Computed values

| compound | space group | method | remark | net magnetic moment [μB/atom] |
|---|---|---|---|---|
| In3ScLiCs | P4/nmm | r2SCAN+rVV10 | - | 0.00 |
| double perovskite LiBa2ReO6 | Fm-3m | r²SCAN | - | 0.00 |
| Ba2AgRuO6 | C2/m | r²SCAN | - | 0.00 |
| Ga2Ir5Ca2 | R-3m | r²SCAN | - | 0.00 |
| NbRh3Ga2 | P4/nmm | r²SCAN | - | 0.00 |
| Mg3Cs4GeI12 | R-3m | r2SCAN+rVV10 | - | 0.00 |
| K2DyReO6 | Fm-3m | PBE0 | 4f moments left out | 0.00 |
| TiPb3O6 | Cc | r2SCAN+rVV10 | - | 0.00 |
| LaSb | P63/mmc | r2SCAN+rVV10 | - | 0.00 |
| WCu4O5 | I-4 | r2SCAN+U+rVV10 | - | 0.00 |
| Sr2Zn2SnSi | Pmmn | r²SCAN | - | 0.00 |
| SnTa4Hf2Sc4C8 | P2/m | r²SCAN | - | 0.05 |
| Na4Bi2S | I4/mmm | r2SCAN+rVV10 | - | 0.00 |
| CuScTiSe2S2 | P4122 | r²SCAN | - | 0.00 |
| Zn3BaSe4 | P3121 | r2SCAN+rVV10 | - | 0.00 |
| Cu3AgI4 | Pnma | HSE06+D3 | - | 0.00 |
| PtSrO3 | Cmcm | r²SCAN | - | 0.00 |
| Zr3ScMgN5 | Cmmm | r²SCAN | - | 0.00 |
| Rb2Te3 | Immm | r2SCAN+rVV10 | - | 0.00 |
| Mo2Ti2GeC3 | P63/mmc | r²SCAN | - | 0.00 |
| Ti2CdHgO6 | R3 | HSE | - | 0.00 |
| Al13Ti5Zr2 | P4/mmm | r²SCAN | the magnetic order is undecided | 0.05 |
| AgPt3 | R-3m | r²SCAN | - | 0.00 |
| Sc4Y3SrS8 | P2/m | r²SCAN | - | 0.00 |
| Ga12O17 | P63mc | r²SCAN | - | 0.00 |
| TbGa3 | P63/mmc | r²SCAN | 4f moments left out | 0.00 |
| Ba5Al5Sn | P-6m2 | r²SCAN | - | 0.00 |
| Hf15Zn16PbO48 | R3 | r²SCAN | - | 0.00 |
| AlInP2 | Pna21 | HSEsol | - | 0.00 |
| SrSbO3 | P21/c | r²SCAN | - | 0.00 |
| BiLa3Cs2Te4 | Cmmm | r2SCAN+rVV10 | - | 0.00 |
| Mo2HfMnMg2Ba6O18 | Immm | r2SCAN+U | - | 0.00 |